Q: What does r²SCAN+rVV10 give for the band of the Si-O stretch of O bonded to Hf and Si (one mode per cell) at the reacting site after the step O-H* + HfCp(NMe2)3 → O-Hf(NMe2)3* + CpH on Q³ α-cristobalite SiO$_2$(101) surface (4.9 SiOH nm⁻²) (supercell cross-section 1.6 nm²) (remark: not checked against measurements; the product may have lower forms)?
A: The infrared intensity (per cell, field normal to the surface) is 290 km/mol.

Q: What does rev-vdW-DF2 give for the band of the symmetric C-H stretch of CH2 bonded to C and N (2 modes per cell) at the reacting site before the step O-SiH2(NEt2)* + H2O → O-SiH2(OH)* + HNEt2 (earlier: SiH2(NEt2)2 binds at O-H and loses NEt2 as HNEt2) on amorphous InGaZnO$_4$ surface model (OH coverage = 6.9 nm⁻²) (supercell cross-section 1.2 nm²) (remark: not checked against measurements; one small patch, and a learned potential made the glass)?
A: The infrared intensity (per cell, field normal to the surface) is 27 km/mol.

Task: estimate the rev-vdW-DF2 result for the band of the Si-N stretch of NH bonded to Hf and Si (one mode per cell) at the reacting site after the step N-H* + Hf(NEtMe)4 → N-Hf(NEtMe)3* + HNEtMe on (0001)-oriented β-Si$_3$N$_4$ with 6.0 NH$_2$ and 6.0 NH surface species per nm² (supercell cross-section 1.5 nm²) (remark: not checked against measurements; the product may have lower forms).
Answer: infrared intensity (per cell, field normal to the surface) 55 km/mol

Q: What does PBEsol give for the band of the symmetric C-H stretch of CH2 bonded to two C (one mode per cell) at the reacting site after the step O-H* + Ru(EtCp)(dmpd) → O-Ru(EtCp)* + Hdmpd (dmpd = 2,4-dimethylpentadienyl) on hydroxyl-terminated monoclinic HfO$_2$(-111) with 2.3 terminal and 2.3 bridged OH per nm² (supercell cross-section 1.3 nm²) (remark: not checked against measurements; the product may have lower forms)?
A: The infrared intensity (per cell, field normal to the surface) is 14 km/mol.

Q: What does PBEsol give for the band of the bend of SiH bonded to three Si (2 modes per cell) beside the reacting site before the step H2O(g) → OH* + H* (at the two atoms of one dimer (bare Si and bare Ge)) on Si (001) (2×1 phase, H-capped elsewhere) (supercell cross-section 2.4 nm²) (remark: not checked against measurements; rough, from few k-points)?
A: The infrared intensity (per cell, summed over both in-plane directions) is 560 km/mol.

Q: What does rev-vdW-DF2 give for the band of the antisymmetric C-H stretch of CH3 bonded to O (2 modes per cell) at the reacting site after the step MeOH → OMe* + H* (MeOH dissociates at a bond to H) on Ru(0001), with a quarter layer of O in hcp hollows (2×2) (supercell cross-section 1.0 nm²) (remark: not checked against measurements; the product may have lower forms)?
A: The infrared intensity (per cell, field normal to the surface) is 0.1 km/mol.

Task: estimate the PBEsol result for the band of the rock of CH3 bonded to Si (the highest in wavenumber of 3 such; 3 modes per cell) at the reacting site after the step SiMe3(NMe2) → SiMe3* + NMe2* on Mo(110)-(2×1)-O surface, 0.5 ML O in threefold hollows (supercell cross-section 1.1 nm²) (remark: not checked against measurements; the product may have lower forms).
Answer: infrared intensity (per cell, field normal to the surface) 62 km/mol

Task: estimate the PBEsol result for the band of the twist of BH2 bonded to two Ge (mixed with the wag of H bonded to B and Ge; one mode per cell) at the reacting site after the step B2H6(g) → BH3* + BH3(g) (at the two atoms of one dimer (bare Ge and bare Ge)) on Ge (001) (2×1 phase, H-capped elsewhere) (supercell cross-section 2.6 nm²) (remark: not checked against measurements; the product may have lower forms; rough, from few k-points).
Answer: infrared intensity (per cell, summed over both in-plane directions) 0.6 km/mol